Formula & Space group & Case & Method & Remark & Result \\
\hline
ordered Sn0.125Ge0.75Si0.125 & Cm & -3% biaxial strain in the (001) plane & GFN1-xTB (tight binding) & - & average DOS within approximately ±0.2 eV of the Fermi level 0.095 states/eV per atom; energy relative to the unstrained structure 15.45 meV atom⁻¹; average in-plane stress (tensile positive) -3.377 GPa \\
InAgCu2 & F-43m & on the lattice of Li2AgIn & vdW-DF-C09 & - & average DOS within approximately ±0.2 eV of the Fermi level 0.287 states/eV per atom; mean carrier speed at the Fermi energy 12.37 10⁵ m/s \\
α-WC & - & - & revPBE & - & average DOS within approximately ±0.2 eV of the Fermi level 0.143 states/eV per atom \\
Ge2Ga2Te5 & P-3m1 & -0.8% biaxial strain in the (0001) plane & LDA & doubtful & average DOS within approximately ±0.2 eV of the Fermi level 0.402 states/eV per atom \\
Ga2NP & P3m1 & - & WC & - & average DOS within approximately ±0.2 eV of the Fermi level 0.083 states/eV per atom \\
ordered Hf0.5Ti0.5N & Pmmn & -0.75% biaxial strain in the (001) plane & PBE & - & average DOS within approximately ±0.2 eV of the Fermi level 0.365 states/eV per atom; energy relative to the unstrained structure 2.146 meV atom⁻¹; average in-plane stress (tensile positive) -4.296 GPa \\
rock-salt LuTe & - & - & PBEsol & - & average DOS within approximately ±0.2 eV of the Fermi level 0.593 states/eV per atom; mean carrier speed at the Fermi energy 7.707 10⁵ m/s \\
VHf & P-6m2 & at 5 GPa & LDA (VWN) & - & average DOS within approximately ±0.2 eV of the Fermi level 1.568 states/eV per atom; mean carrier speed at the Fermi energy 2.260 10⁵ m/s; spin polarization around the Fermi energy 24.34 %; largest on-site spin moment 0.770 μB \\
RuNbN2 & P3m1 & at 6 GPa & PBE & - & average DOS within approximately ±0.2 eV of the Fermi level 0.385 states/eV per atom; mean carrier speed at the Fermi energy 5.348 10⁵ m/s \\
Ti4SiPd & P-6m2 & on the lattice of Ru4SiPd & PBEsol & - & average DOS within approximately ±0.2 eV of the Fermi level 0.799 states/eV per atom \\
Hf2Si3C3Sn2 & R3m & - & rev-vdW-DF2 & - & average DOS within approximately ±0.2 eV of the Fermi level 0.491 states/eV per atom \\
MnVTi & Imma & - & LDA (VWN) & - & average DOS within approximately ±0.2 eV of the Fermi level 0.641 states/eV per atom \\